[RPBE on rescaled r2SCAN geometries] cubic Mo (molybdenum) in Im3̄m, cleavage through a sheet of P on Mo sites in the (100) plane, 2.52 P atoms/nm² (1 per 4 primitive surface cells), charge-neutral supercell, cleaved between atomic layers 1.58 Å apart (remark: not checked against measurements; may be of another magnetic state): change in unrelaxed cleavage energy per P atom with respect to the pristine crystal = -2.09 eV, peak cohesive stress in unrelaxed cleavage, approximated by the stress at r2SCAN's peak-stress opening = 34.3 GPa, relative change in maximum cleavage stress with respect to the pristine crystal, estimated at the separation where the r²SCAN traction peaks = -7.8 %